First-principles data

PBE+D3(BJ) run on ordered SnS0.25Se1.25Te0.5 in P3m1, No. 156, substitutional Bi on the Te site (Bi_Te) (site 1 of 2), 25% Bi substitution finished: density of states within about 0.4 eV of the Fermi level = 0.327 states/eV per atom
PBE run on NiTiSi4 in R-3m, No. 166, neutral Ni monovacancy (V_Ni), pure-element reservoirs, 24-atom supercell finished: formation energy = 1.81 eV
PBEsol run on rutile-type chromium(IV) oxide(100) surface, 11.0 Å thick layer finished: work function = 6.04 eV
PBE run on MnNiAgGa in P4mm, (110) surface, 4.0 Å film finished: work function = 4.32 eV
PBEsol run on ReMgN2(11-20) surface in P6_3/mmc, No. 194, 7.2 Å thick layer finished: surface energy = 1.34 J/m²
PBE run on Rh, (111) film, about 9 Å thick, with Co for the outermost Rh finished: mean distance to the nearest neighbour = 2.536 Å, height between the outermost atoms = 6.338 Å, distance from a replaced site to the nearest atom of the rest of the film = 2.536 Å
PW91 run on rhombohedral elemental antimony(11-20) surface in R-3m, No. 166, 19.5 Å thick layer (remark: doubtful: it includes the strain energy of another functional's geometry) finished: surface energy = 0.38 J/m²
rev-vdW-DF2 run on SnZnSSe in R3m finished: theoretical widest gap near the Fermi level = 0.841 eV, theoretical gap between filled and empty levels = 0.841 eV
r2SCAN run on wurtzite InN in P63mc, (11-20) surface, 7.1 Å film finished: electron affinity = 4.76 eV [experiment: InN (P63mc): electron affinity 5.8 eV]
PET-OMat-S (machine-learned potential) run on ScInAlBP4 in Cm finished: shear modulus (Hill average) = 40.05 GPa, Young's modulus (Hill average) = 100.9 GPa, highest zone-centre vibration of the computed cell = 625.8 cm⁻¹, Poisson's ratio (Hill average) = 0.260, longitudinal speed of sound in a polycrystal = 5.896 km/s, transverse speed of sound in a polycrystal = 3.358 km/s
r2SCAN+D3(BJ) run on ThTe2I2 in C2/m, sheet, 1 layer finished: ionization potential = 5.73 eV
PBE run on ordered Cs0.75Rb0.25Cl in Im-3m, No. 229 finished: hole mass (harmonic mean over directions) = 1.292 m_e